Compound, Space group, Functional, Remark, Result
TlUF5, P21/c, HSE06, -, largest sphere-integrated U moment magnitude 1.66 μB
Sc3IrGaAl2Ge2, "Amm2, orthorhombic", r2SCAN, "metallic, and in good metals electrons carry most of the heat", electronic thermal conductivity LσT at 300 K (Wiedemann–Franz) 17 W/m·K; B/G ratio 1.42; longitudinal wave speed cL 5.93 km s⁻¹; transverse sound velocity 3.58 km s⁻¹; average sound speed v_avg 3.95 km s⁻¹; Debye temperature TD 454 K; amorphous limit of the lattice thermal conductivity 1.1 W/m·K
KBiF6 (potassium hexafluorobismuthate), "Ia-3, cubic", r²SCAN+SOC, -, energy separation of the spin-split valence bands 0.00 meV; valence-band spin-splitting strength αv 0.00 eV Å; SOC-induced conduction-band spin splitting 0.00 meV; conduction band spin splitting parameter αc 0.00 eV Å
Na4MoO5, I4, r²SCAN shifted to the HSE06 gap, -, direct optical absorption onset E_onset at 1 μm⁻¹ 4.42 eV; calculated absorption onset energy minus bandgap 0.01 eV; direct optical absorption onset E_onset at 10 μm⁻¹ 5.13 eV; optical absorption coefficient for vertical transitions at a wavelength of 589 nm 0.00 per μm; theoretical maximum power conversion efficiency of a 0.5 μm thick solar cell from direct absorption 0.0 %
intermetallic HfNb8, "C2/m, monoclinic", r2SCAN, "metallic, and in good metals electrons carry most of the heat", B/G ratio 6.72; longitudinal wave speed cL 4.60 km s⁻¹; transverse sound velocity 1.62 km s⁻¹; average sound speed v_avg 1.84 km s⁻¹; Debye temperature TD 208 K; amorphous limit of the lattice thermal conductivity 0.63 W/m·K
LiBaInSb2, I-4m2, r²SCAN+rVV10, -, average volume per atom 29.8 Å³ per atom
Pu3PN3, "R-3, rhombohedral", r2SCAN, -, magnetization M 1.71 μB/atom
Zr5In2C3 (zirconium indium carbide), "R-3m, rhombohedral", r2SCAN, -, "carbon 2p band centre (filled states only, Fermi level at zero) -3.06 eV"
intermetallic MgPdPt2, "P4/mmm, tetragonal", r2SCAN, -, avg. Bader vol. (Mg) 5.0 Å3; avg. Bader vol. (Pd) 16.5 Å3; avg. Bader vol. (Pt) 19.6 Å3
CH3Cl, Cmc21, r²SCAN+rVV10, -, nearest-neighbour bond length d(C–H) 1.09 angstrom; nearest-neighbour bond length d(C–Cl) 1.80 angstrom
L10 PdZn, P4/mmm, r2SCAN, -, Zn quadrupolar coupling constant CQ (absolute value) 2.52 MHz; highest nuclear quadrupole resonance frequency of zinc 0.756 MHz
AgFe2S3 (silver iron sulfide), "P21/c, monoclinic", r2SCAN, -, magnetization M 0.00 μB/atom
Ra2CuO2Br, "R-3m, rhombohedral", r²SCAN+rVV10, -, EFG tensor eigenvalue Vzz for O 5.88 ×10²¹ V/m²; electric field gradient asymmetry η at the oxygen nucleus 0.00; O quadrupolar coupling constant CQ (absolute value) 3.64 MHz; highest nuclear quadrupole resonance frequency of oxygen 1.09 MHz; EFG tensor eigenvalue Vzz for Br 1.53 ×10²¹ V/m²; electric field gradient asymmetry η at the bromine nucleus 0.00
Ba3W2O9 (barium tungsten oxide), "R-3m, rhombohedral", r²SCAN shifted to the HSE06 gap, -, static refractive index n(0) 2.14; electronic contribution to the dielectric constant 4.57; refractive index n (λ = 589 nm) 2.20; zero-frequency electronic birefringence Δn(0) 0.108; birefringence Δn at 589 nm 0.118; Abbe number 26
Gd(SO4)(OH), P21/c, r2SCAN, -, rigidity modulus 36.3 GPa; Young's modulus 96.4 GPa; Poisson's coefficient ν 0.33; ρ 5.11 g/cm³; bulk modulus (K) 89.7 GPa; elastic anisotropy index Aᵁ 2.7
Sc2Ti4Ge3C3, "C2/c, monoclinic", r2SCAN, -, Sc 3d partial density of states at the Fermi level per eV per Sc atom 0.42; Ti 3d partial density of states at the Fermi level per eV per Ti atom 0.66; Ge 4s partial density of states at the Fermi level per eV per Ge atom 0.015; Ge 4p partial density of states at the Fermi level per eV per Ge atom 0.17; C 2p partial density of states at the Fermi level per eV per C atom 0.042
ordered W0.25Mo0.75Te0.5Se0.5S, "P3m1, trigonal", HSE06, -, calculated E_gap 0.00 eV
C11H17Br2N3Zn, P-1, r²SCAN+rVV10, -, EFG tensor eigenvalue Vzz for Zn 4.33 ×10²¹ V/m²; electric field gradient asymmetry η at the zinc nucleus 0.19; Zn quadrupolar coupling constant CQ (absolute value) 12.8 MHz; highest nuclear quadrupole resonance frequency of zinc 3.80 MHz
Ta3C (tantalum carbide), "Pmmn, orthorhombic", r2SCAN, -, R at λ = 450 nm 52 %; R at λ = 550 nm 52 %; R at λ = 633 nm 53 %; R at λ = 650 nm 53 %
SrGeTeO6, "P-31c, trigonal", r2SCAN, -, Ge quadrupolar coupling constant CQ (absolute value) 5.51 MHz; highest nuclear quadrupole resonance frequency of germanium 0.918 MHz; EFG tensor eigenvalue Vzz for Te 2.91 ×10²¹ V/m²; electric field gradient asymmetry η at the tellurium nucleus 0.00; EFG tensor eigenvalue Vzz for O 10.1 ×10²¹ V/m²; electric field gradient asymmetry η at the oxygen nucleus 0.85
intermetallic Pd8In2Sn, "C2/m, monoclinic", r2SCAN, -, avg. Im ε_inter for λ from 800 to 2500 nm 22
β-cesium tin bromide, -, r²SCAN+rVV10, -, VB1–VB2 splitting 1.89 eV
Rb3Y2NpSe6 (rubidium yttrium neptunium selenide), "C2/m, monoclinic", r²SCAN+rVV10, -, absolute value of the spin moment μS at the Np site (SOC included) 3.58 μB
intermetallic Ni3Ir, "C2/m, monoclinic", r2SCAN, -, ρλ along the worst axis 12.6 ×10⁻¹⁶ Ω m²; degree of spin polarization of the current 13 %